Computed values

When AuS₂Cl in C222₁, No. 20 is calculated with HSE06+D3, the onset of strong absorption (10 per μm) is 1.992 eV, the reflectance at 589 nm is 37.05 %, the refractive index at 589 nm is 3.913, the extinction coefficient at 589 nm is 0.853, the refractive index at 193 nm is 2.110 and the extinction coefficient at 193 nm is 0.843.